{"compound": "palmierite-type Ba3Nb2O8", "system": "hafnium atom occupying a barium lattice site (4-fold site), substituted fraction x = 1/6", "method": "r²SCAN", "total spin moment per cell [Bohr magnetons]": 2}
{"compound": "Ir2Co5", "space_group": "R-3m, #166", "method": "MACE-MPA-0 (machine-learned potential)", "C44 [GPa]": 103.2, "VRH Poisson's ratio": 0.277, "longitudinal sound velocity vl (polycrystalline) [km/s]": 5.635, "polycrystalline transverse sound velocity [km/s]": 3.130, "Debye temperature from elastic wave velocities [K]": 449.9}
{"compound": "CuCdAlS3", "space_group": "Cm", "method": "HSE06", "theoretical energy gap [eV]": 1.93}
{"compound": "BaAu5 (10-10)", "space_group": "P6/mmm, #191", "system": "8.0 Å slab", "method": "PBEsol", "electron work function [eV]": 4.45}
{"compound": "Zr2AgAl", "space_group": "P4/mmm, #123", "system": "neutral native aluminum interstitial, 32-atom host supercell, chemical potentials taken from the elemental phases", "method": "PBEsol", "E_form [eV]": 1.89}
{"compound": "InGaS2", "space_group": "P21/m", "system": "(010) surface, 9.2 Å film", "method": "HSE06", "average nearest-neighbour interatomic distance [Å]": 2.360, "slab thickness between the outermost nuclei [Å]": 8.099, "shortest interatomic contact [Å]": 2.142}
{"compound": "LaSc3O6", "space_group": "R3, #146", "system": "lutetium atom occupying a lanthanum lattice site, substituted fraction x = 1/4", "method": "HSE06", "theoretical maximum bandgap in the neighbourhood of the Fermi energy [eV]": 6.049, "theoretical electronic gap between occupied and empty levels [eV]": 6.049}
{"compound": "Ga2TeS", "system": "neutral vacancy on the sulfur sublattice in a sheet, 48-atom simulation cell", "method": "r²SCAN", "theoretical maximum bandgap in the neighbourhood of the Fermi energy [eV]": 0.971, "theoretical electronic gap between occupied and empty levels [eV]": 0.971}
{"compound": "Hf2FeCu", "space_group": "Fm-3m, #225", "system": "neutral hafnium antisite on the iron site, 32-atom simulation cell", "method": "PBEsol", "mean density of states in a window of roughly ±0.4 eV centred on EF [states/eV per atom]": 0.820, "spin polarisation near the Fermi level [%]": 6.09, "total spin moment per cell [Bohr magnetons]": 2.684, "largest local spin magnetic moment μ_spin [Bohr magnetons]": 0.489}
{"compound": "TiCl2", "space_group": "Fmm2, #42", "method": "HSE06+D3", "V/N [Å³ per atom]": 19.1}
{"compound": "Pb2CdSe2Te", "space_group": "P-3m1, #164", "method": "PBEsol", "formation energy [eV atom⁻¹]": -0.43}
{"compound": "La2ScInO6", "space_group": "P21/c", "system": "Pb substituting for In, 1 in 4", "method": "WC", "total spin moment per cell [Bohr magnetons]": 0.952, "largest local spin magnetic moment μ_spin [Bohr magnetons]": 0.225}
{"compound": "HfTiS2Se2", "system": "freestanding sheet", "method": "HSE06", "conduction band minimum below the vacuum level [eV]": 5.19}
{"compound": "Cu2Bi5O12", "space_group": "C2/m, #12", "system": "neutral vacancy on the bismuth sublattice (site 2 of 3), 38-atom host supercell, chemical potentials taken from the elemental phases", "method": "r²SCAN", "remark": "doubtful", "E_form [eV]": 5.10}
{"compound": "UNi2In", "space_group": "Fm-3m", "method": "r2SCAN-L", "mean density of states in a window of roughly ±0.4 eV centred on EF [states/eV per atom]": 1.569}
{"compound": "Sc5Co2", "space_group": "C2/c", "system": "(001) surface, 9.5 Å film", "method": "LDA", "remark": "doubtful: it includes the strain energy of another functional's geometry", "E_surf [J/m²]": 1.60}
{"compound": "YRhPdZn (110)", "space_group": "F-43m, #216", "system": "4.5 Å slab", "method": "r2SCAN+D3(BJ)-ATM", "theoretical energy gap [eV]": 0.00}
{"compound": "V5InBC", "space_group": "Imm2", "method": "MACE-MPA-0 (machine-learned potential)", "polycrystalline transverse sound velocity [km/s]": 2.878, "Debye temperature from elastic wave velocities [K]": 416.8}
{"compound": "V5Cr4Ni", "space_group": "P4/mmm", "system": "(101) surface, 8.5 Å film", "method": "PBEsol", "E_surf [J/m²]": 3.34}
{"compound": "CsRbTl2I4", "space_group": "P2/m, #10", "system": "lead atom occupying a thallium lattice site (site 1 of 2), substituted fraction x = 1/8", "method": "r²SCAN", "theoretical maximum bandgap in the neighbourhood of the Fermi energy [eV]": 2.088, "theoretical electronic gap between occupied and empty levels [eV]": 0.984}
{"compound": "Rb2KTcO4", "space_group": "I-4, #82", "method": "SevenNet-l3i5 (machine-learned potential)", "remark": "without LO-TO splitting", "highest-frequency Γ mode without LO–TO splitting [cm-1]": 727}
{"compound": "FeB-type YCu", "space_group": "Pnma, #62", "system": "neutral native copper interstitial, 32-atom simulation cell", "method": "HSE06", "mean density of states in a window of roughly ±0.4 eV centred on EF [states/eV per atom]": 0.567}
{"compound": "Ni2AuSn4", "space_group": "R-3m, #166", "system": "magnesium atom occupying a gold lattice site, substituted fraction x = 1/4", "method": "PBEsol", "mean density of states in a window of roughly ±0.4 eV centred on EF [states/eV per atom]": 0.379}
{"compound": "Pt2CuAl3", "space_group": "P-4m2, #115", "system": "gallium atom occupying an aluminum lattice site (next to 4 Pt), substituted fraction x = 1/12", "method": "r2SCAN+SOC", "mean density of states in a window of roughly ±0.4 eV centred on EF [states/eV per atom]": 0.368}
{"compound": "TiV2WN2", "space_group": "Imm2", "system": "(100) surface, 7.9 Å film", "method": "rev-vdW-DF2", "mean density of states in a window of roughly ±0.2 eV centred on EF [states/eV per atom]": 0.768}
{"compound": "V2NiSi2", "space_group": "C2/m, #12", "method": "PBEsol", "formation energy [eV atom⁻¹]": -0.54}
{"compound": "Nb5Ge", "space_group": "Cmmm, #65", "method": "vdW-DF3-opt1", "theoretical energy gap [eV]": 0.00}
{"compound": "MoSeTe", "space_group": "P-3m1", "system": "neutral Te-on-Se antisite (site 1 of 2), 36-atom cell", "method": "HSE06", "theoretical maximum bandgap in the neighbourhood of the Fermi energy [eV]": 0.916, "theoretical electronic gap between occupied and empty levels [eV]": 0.916}
{"compound": "Ti5FeN6", "space_group": "C2/m, #12", "method": "r²SCAN", "remark": "not the ground state", "mean density of states in a window of roughly ±0.4 eV centred on EF [states/eV per atom]": 0.386, "spin polarisation near the Fermi level [%]": -11.38, "largest local spin magnetic moment μ_spin [Bohr magnetons]": 3.402}
{"compound": "Ni5CuAl4 (110)", "space_group": "P4/mmm, #123", "system": "6.1 Å slab", "method": "r²SCAN", "E_surf [J/m²]": 1.77}
{"compound": "Zn3S2Se", "space_group": "P-4m2, #115", "system": "bromine atom occupying a sulfur lattice site (site 2 of 2), substituted fraction x = 1/16", "method": "PET-OMat-S (machine-learned potential)", "substitution energy [eV]": 0.74}
{"compound": "Al3PAsSb (110)", "space_group": "C2221, #20", "system": "11.0 Å slab", "method": "r2SCAN+D3(BJ)", "conduction band minimum below the vacuum level [eV]": 4.08}